CGePb2 in R3m, (11-20)-oriented surface, 6.1 Å thin film / DFT (PBEsol) / γ_surf: -0.15 J/m²
Co4Cu in Immm, (001) surface, 6.1 Å film / DFT (PBE) (remark: doubtful: it includes the strain energy of another functional's geometry) / γ_surf: 2.82 J/m²
chalcopyrite As2MgSi, (110)-oriented surface, 6.3 Å thin film / DFT (r2SCAN) (remark: doubtful: it includes the strain energy of another functional's geometry) / γ_surf: 0.76 J/m²
Co2Cu2Ni3 in R3m, (11-20)-oriented surface, 5.0 Å thin film / PET-OMat-S (machine-learned potential) / γ_surf: 2.23 J/m²
Fe3Ni in Cmmm, (010)-oriented surface, 3.9 Å thin film / EAM (force field) / γ_surf: 1.62 J/m²
MoP2 in C2/m, (100)-oriented surface, 7.4 Å thin film / DFT (PBE) (remark: doubtful: it includes the strain energy of another functional's geometry) / γ_surf: 1.47 J/m²
α-Ga2O3, (0001)-oriented surface, 4.5 Å thin film / SevenNet-0 (machine-learned potential) / γ_surf: 0.91 J/m²
AlInN6Sc4 in C2/m, (010)-oriented surface, 14.0 Å thin film / DFT (PBEsol) / γ_surf: 2.75 J/m²